1. low-density a-InGaZnO4 (ρ = 4.75 g/cm³), O atom (bonded to 2 In and 1 Ga; to 2 In, 1 Ga and 1 Zn without the defect; 3.52 Å from the defect) at an O vacancy (charge +2; the missing O was bonded to 1 In and 3 Zn; nearest metals In at 2.0 Å, Zn at 2.0 Å, Zn at 2.3 Å, Zn at 3.1 Å and Zn at 3.2 Å): HSE06 on r2SCAN geometries (remark: such values missed their lab check; a learned potential made the glass) C_Q(¹⁷O) 4.90 MHz